Computed values

face-centered cubic nickel (at 6 GPa) was studied in PBEsol, where its lattice constant a equals 3.433 Å, its density equals 9.632 g/cm³, its mean nearest-neighbour (NN) spacing equals 2.428 Å, its shortest Ni–X distance (X in the first shell) equals 2.428 Å, its first-shell Ni bond distance (max.) equals 2.428 Å and its relative volume change equals -2.516 %. In the lab, Ni (fcc, Fm-3m) at ambient pressure shows a = 3.52 Å (298 K) and a density of 8.9 g/cm³ (298 K).
Within PBE, rocksalt zirconium nitride (at 10 GPa) is found to have a lattice constant a of 4.540 Å, a density of 7.470 g/cm³, a mean nearest-neighbour (NN) spacing of 2.270 Å and a mean bond length between the Zr site and its 6 nearest neighbours of 2.270 Å. Experiment gives ZrN (B1, Fm-3m) at ambient pressure a density of 7.369 g/cm³ (calculated from X-ray lattice constant). Experiment gives ZrN (cubic, Fm-3m) at ambient pressure a = 4.56 Å (298 K).